Computed values

compound & space group & functional & bulk modulus K [GPa] \\
\hline
Sc2PdZn & Fm-3m & r²SCAN & 101 \\
Ti$_{2}$Ca$_{3}$O$_{7}$ & I4/mmm & r²SCAN & 167 \\
Cu4Zn3Al2 & P-3m1 & r²SCAN & 132 \\
TaVFe & Imma & r²SCAN & 197 \\
Y2Ag2Si3 & Cmcm & r²SCAN & 103 \\
PuRb$_{2}$Cl$_{5}$ & Pnma & r2SCAN+rVV10 & 22 \\
GaPt$_{6}$Mn & P4/mmm & r²SCAN & 232 \\
Pd$_{6}$Ca$_{2}$Si$_{3}$ & P$\bar{6}$2m & r²SCAN & 115 \\
FePd2Au & P4/mmm & r²SCAN & 176 \\
KCdO$_{3}$C$_{3}$N$_{3}$ & Pnma & r²SCAN & 28 \\
TiTe$_{2}$O$_{6}$ & P2$_{1}$/c & r²SCAN & 42 \\
SrMgAl3 & I-4m2 & r²SCAN & 51 \\
Y2MnIr4Ga3 & P-4m2 & r²SCAN & 150 \\
GaZn$_{3}$Y$_{3}$ & Imm2 & r²SCAN & 68 \\
IrCaF$_{6}$ & R$\bar{3}$ & r²SCAN & 15 \\
MgHfF6 & Fm-3m & r²SCAN & 83 \\
AgP10 & P-1 & r2SCAN+rVV10 & 25 \\
Bi2 Fe1 Tb6 & P$\bar{6}$2m, no. 189 & r2SCAN+rVV10 & 60 \\
ZnAg$_{2}$SiTe$_{4}$ & I$\bar{4}$2m & r2SCAN+rVV10 & 50 \\
Fe$_{8}$La$_{21}$C$_{12}$Sb$_{7}$ & Fm$\bar{3}$m & r²SCAN & 61 \\
GeV4Se4S4 & F-43m & r²SCAN & 53 \\
Cu$_{2}$AsS$_{4}$ & I$\bar{4}$2m & r²SCAN & 44 \\
Ga$_{2}$Co$_{3}$Fe$_{3}$ & Pmmm & r²SCAN & 174 \\
Rh$_{3}$Sr$_{2}$As$_{2}$ & C2/m & r²SCAN & 79 \\